Simulation summary

According to r²SCAN, the (100) surface of monoclinic SnSi3 in P2/m (hydrogen-terminated film, 11.4 Å thick) has an E_surf with the bulk solid and H2 molecules as reference states of 0.233 J/m^2. At the r²SCAN+D3(BJ) level, NbMoWReS8 in Pmm2 shows a crystal density of 6.288 g/cm3, a mean nearest-neighbour distance of 2.399 Å, an a-axis length of 3.233 Å, a b-axis lattice constant of 11.97 Å, a c-axis lattice parameter of 5.563 Å and a mean interatomic distance between tungsten and its 6 nearest neighbouring atoms of 2.409 Å.